With hybrid DFT (HSE06), we obtain for H at an interstitial site in a-InGaZnO4 (168-atom cell, configuration 4) (remark: a learned potential made the glass; not checked against measurements; the RPA puts such levels lower in energy) a transition level below conduction band (+1/-1, between each charge's most stable site, counting only the hydride at -1) of -0.89 eV and a transition level below conduction band (+1/-1, between each charge's most stable site) of -0.60 eV.
Calculations on interstitial O in amorphous In-Ga-Zn oxide (In:Ga:Zn = 4:1:1) (at a site where it rests at charge 0 as a peroxide ion, with O bonded to In at 2.15 Å, In at 2.37 Å, and O bonded to In at 2.15 Å, In at 2.28 Å, In at 2.38 Å) with HISS (remark: a learned potential made the glass; not checked against measurements, and a related check on crystals missed; one site in one model) yield a transition level below conduction band (0/-2) of 0.76 eV and a transition level above valence band (0/-2) of 2.34 eV.
Calculations on amorphous indium gallium zinc oxide (In:Ga:Zn = 1:3:2 in atomic ratio) with interstitial oxygen (site geometry at q = 0: peroxide, O(1)–Ga 1.96 Å, O(1)–Zn 2.13 Å, O(2)–Ga 1.94, 2.19 Å) with HISS (remark: a learned potential made the glass; not checked against measurements, and a related check on crystals missed; a single hole may be bound too weakly; one site in one model) yield a transition level below conduction band (0/-1) of 0.74 eV, a transition level below conduction band (-1/-2) of 2.23 eV, a transition level above valence band (0/-1) of 2.95 eV and a transition level above valence band (-1/-2) of 1.45 eV.
Calculations on F_O in amorphous In-Ga-Zn-O (In:Ga:Zn = 4:2:3) (where the host O had one 1.94 Å bond to Zn and three bonds to In of 2.12, 2.24 and 2.28 Å) with DFT (r2SCAN) (remark: a learned potential made the glass; not checked against measurements; one site in one model; in a larger cell the conduction band may take its electrons) yield a transition level below conduction band (+1/-1) of -0.65 eV.